| formula | symmetry | system | theory | result |
|---|---|---|---|---|
| Hf3Nb2Ga4 | P63/mcm | - | r²SCAN | crystal density 10.45 g/cm3; decomposition energy (negative if stable) 28 meV per atom; E_coh per atom 5.33 eV atom⁻¹; N(E_F) 0.55 per eV per atom |
| NaRh6GaGe3 | P-6m2 | - | a learned potential, on a structure that the potential relaxed and DFT didn't | MLIP-relaxed volume (no DFT relaxation) 15.06 Å³ per atom; MLFF formation energy E_form of the MLFF-optimised structure without DFT re-optimisation -0.477 eV atom⁻¹; energy relative to competing phases from a machine-learning potential, on a geometry optimized with the potential but not with DFT 72 meV per atom |
| Hf5RhGe3 | P63/mcm | - | r²SCAN | ΔH_f -0.66 eV atom⁻¹ |
| Mg2CrNbO6 | R3 | - | r2SCAN+rVV10 | maximum local magnetic moment 2.37 μ_B; spontaneous magnetization 0.00 T; FM stabilisation energy against the most favourable competing order -4 meV per magnetic atom |
| Cs2InH3 | P63mc | - | r²SCAN | crystal density 3.67 g/cm3; decomposition energy (negative if stable) 14 meV per atom; E_coh per atom 2.04 eV atom⁻¹ |
| Ti7Rh2B10 | Cmmm | - | PBE | crystal density 5.72 g/cm3; decomposition energy (negative if stable) 8 meV per atom; E_coh per atom 6.83 eV atom⁻¹; N(E_F) 0.35 per eV per atom |
| MnFeO3 | P-1 | start: HSE06 | spin-polarised G0W0 from HSE06 (with PBE+U's spin-orbit coupling added) | E_g (HSE06+G0W0+SOC) 2.40 eV; CBM spin splitting (G0W0+SOC, HSE06 starting point) 1.90 eV; energy of the lowest unoccupied d state above the CBM (G0W0 on HSE06, with SOC) 0.00 eV |
| RbAgZn2Se3 | P42/mmc | - | HSE06 | calculated E_g 0.90 eV |
| Lu2CrO6 | Ccce | - | r²SCAN | ΔH_f -2.95 eV atom⁻¹ |
| RbCd3RhO5 | R3m | ISPIN = 1 | r²SCAN | atomic volume 13.6 Å³ per atom |
| Ca3AlSb3 | Cmce | - | r2SCAN+rVV10 | atomic volume 30.2 Å³ per atom |
| ScCrBr6 | P-31c | - | HSE06 | calculated E_g 3.24 eV |